Computed values

Q: What does PBE give for the TaMoN (100) surface [P4/nmm, no. 129] (4.6 Å film)?
A: The surface energy σ is 3.05 J m-2.

Q: What does PBE give for substitutional Ga on the Al site (Ga_Al) in Heusler VMn2Al [Fm-3m, no. 225] (1 in 8) (remark: doubtful)?
A: The a-axis lattice constant is 5.811 Å, the average nearest-neighbor distance at the 8-coordinate dopant site is 2.524 Å and the ΔV_atom/V_atom is -0.025 %.

Task: estimate the PET-OMAD-S (machine-learned potential) result for the (010) surface of Ir3Rh [C2/m] (8.1 Å film).
Answer: surface energy σ 3.09 J m-2

Task: estimate the PBEsol result for the (100) surface of yttrium niobate (YNbO4) [P2_1, no. 4] (15.3 Å film).
Answer: electron affinity (EA) 4.28 eV

Task: estimate the r2SCAN result for Sc4AsP3 [Pm-3m].
Answer: volumetric mass density 3.739 g/cm3, average nearest-neighbor distance 2.682 Å, a-axis lattice constant 5.365 Å, mean As–neighbor distance (6 nearest neighbors) 2.682 Å and mean P–neighbor distance (6 nearest neighbors) 2.682 Å

Task: estimate the PBEsol result for Cu2CdSnO4 [C2/m, no. 12].
Answer: bulk modulus B0 120 GPa

Q: What does PBE give for a neutral Si-on-Ge antisite (SiGe) in SiGeO4 [Cmmm, no. 65] (24-atom cell)?
A: The computed max. energy gap near EF is 2.771 eV and the computed HOMO-LUMO gap is 2.771 eV.

Q: What does HSE06@PBE give for a sheet of Mo4SeS3Te4 (remark: doubtful)?
A: The electron affinity (EA) is 4.18 eV.

As measured, Al2O3 (corundum (α), R-3c) has a formation enthalpy of -399.09 kcal/mol, or -3.4612 eV/atom (298 K).
Task: estimate the LDA result for theta-aluminum oxide [C2/m, no. 12] (remark: doubtful: it includes the strain energy of another functional's geometry).
Answer: formation enthalpy -3.40 eV per atom

Experiment gives SnO2 (P42/mnm) a band gap of 3.54 eV (rutile, 298 K, direct).
Task: estimate the PBE0@PBE result for tetragonal rutile stannic oxide.
Answer: computed max. energy gap near EF 3.099 eV and computed HOMO-LUMO gap 3.099 eV

Q: What does revPBE give for substitutional N on the O site (NO) (6-fold site) in Sr2HfTiO6 [I4/m, no. 87] (8.33% N)?
A: The net spin magnetic moment per cell is 1 Bohr magnetons and the maximum local spin moment is 0.601 Bohr magnetons.

Q: What does PBEsol give for HfSSe [P3m1]?
A: The computed band gap is 0.46 eV.

Q: What does LDA give for the (111) surface of carbon (C) [Fd-3m, no. 227] (14.4 Å film, hydrogen-capped)?
A: The surface energy referenced to the bulk and molecular H2 is -1.065 J m-2.

Task: estimate the WC result for substitutional F on the O site (FO) (site 4 of 4) in Re3MoO12 [P4/mmm, no. 123] (1 in 24) (remark: doubtful: it includes the strain energy of another functional's geometry).
Answer: energy of substitution -0.91 eV

Task: estimate the PBE result for calcium magnesium oxide (CaMgO2) [P4/mmm, no. 123].
Answer: mixing energy relative to CaO and MgO in the Fm-3m structure 149.1 meV/atom

Task: estimate the r2SCAN result for a neutral H interstitial in fluorite-type LuH2 [Fm-3m] (24-atom cell).
Answer: max. displacement of host atoms 0.053 Å

Task: estimate the vdW-DF2 result for the (001) surface of scheelite-type LuVO4 [I41/a] (5.5 Å film).
Answer: electron affinity (EA) 4.69 eV

Task: estimate the PBE result for a (001) film of NiCu4 (about 11 Å thick ({311} on the underlying cubic axes), with Al for the outermost Cu).
Answer: work function 4.41 eV

Q: What does PBE give for WGeSi [I4mm]?
A: The a-axis lattice constant is 3.284 Å, the unit-cell edge length c is 8.075 Å, the volumetric mass density is 10.85 g/cm3, the average nearest-neighbor distance is 2.646 Å and the separation of the closest pair of atoms is 2.644 Å.

Q: What does PBE give for Au3CuBi2In2Sn [P3m1, no. 156]?
A: The atomic volume is 25.3 A^3/atom.

Q: What does r2SCAN give for Ge3C2S2 [P3, no. 143]?
A: The N(E) within ~0.4 eV of EF is 0.142 states/eV per atom.

Q: What does PBEsol give for In4AlAs2P2Sb [C2, no. 5]?
A: The formation enthalpy is -0.22 eV per atom.

Task: estimate the vdW-DF-cx result for a sheet of nickel gallium sulfide (NiGa2S4) [P-3m1, no. 164] (1 layer) (remark: doubtful: the smearing may have much effect on the result).
Answer: N(E) within ~0.2 eV of EF 0.483 states/eV per atom, spin polarization P close to the Fermi level -24.72 % and maximum local spin moment 0.973 Bohr magnetons

Task: estimate the PBEsol result for substitutional Ta on the Ti site (TaTi) in BST50 (BaSrTi2O6) [Amm2, no. 38] (1 in 6).
Answer: energy of substitution 0.51 eV

Task: estimate the r2SCAN result for substitutional Ga on the Al site (GaAl) (next to 9 Al and 2 Ru) in RuCuAl12 [Amm2, no. 38] (1 in 48).
Answer: N(E) within ~0.4 eV of EF 0.388 states/eV per atom

Q: What does PBEsol give for the SnSiO4 (010) surface [Cmmm, no. 65] (6.4 Å film)?
A: The surface energy σ is 1.07 J m-2.

Q: What does SevenNet-0 (machine-learned potential) give for substitutional N on the O site (NO) (site 1 of 2) in trirutile magnesium antimonate (1 in 24)?
A: The energy of substitution is 4.67 eV.

Q: What does PET-OMat-S (machine-learned potential) give for substitutional Zr on the Hf site (ZrHf) (site 2 of 3) in HfTaCN [P1, no. 1] (1 in 6)?
A: The energy of substitution is 0.06 eV.

Q: What does SevenNet-l3i5 (machine-learned potential) give for TaAg3 [Pm-3m, no. 221]?
A: The atomic volume is 17.9 A^3/atom.

Q: What does PBE give for Zr3CN [R3c]?
A: The N(E) within ~0.4 eV of EF is 0.616 states/eV per atom.

Task: estimate the PET-MAD-S 1.6 (machine-learned potential) result for L10 TiGa [P4/mmm, no. 123].
Answer: formation enthalpy -0.54 eV per atom

Task: estimate the SevenNet-0 (machine-learned potential) result for the B20 RuGe (001) surface [P2_13, no. 198] (9.8 Å film).
Answer: surface energy σ 1.18 J m-2